formula  system  theory  remark  result
amorphous SiO2 with 4.1 OH per nm²  etch step (*O)3SiF + HF(g) → (*O)2SiF2 + *OH (HF breaking the Si-O back bond, with a neighbouring group of the surface as the proton's relay), at a site where one Si atom starts bonded to F at 1.58, O at 1.60, O at 1.61, O at 1.63 Å, 1.45 nm² cell  r²SCAN+rVV10  this method missed its lab check on barriers; one patch of a glass that a learned potential made; one site of one small amorphous model; the reference surface relaxed to a lower form; the surface is metastable, as it has a lower form  activation barrier (from the adsorbed state) 0.88 eV; transition-state energy (relative to the separated reactants) 0.22 eV; reverse barrier 1.62 eV
H-Si(111) surface with each top Si atom singly terminated  etch step (*Si)SiHCl2 + HCl(g) → *SiH + SiHCl3(g) (HCl breaking the last Si-Si back bond), 1.15 nm² surface cell  r²SCAN+rVV10  this method missed its lab check on barriers  activation barrier (from the adsorbed state) 1.54 eV; transition-state energy (relative to the separated reactants) 1.33 eV; reverse barrier (from the adsorbed products) 2.19 eV; overall barrier (largest rise from any state to a later one, desorption included) 1.54 eV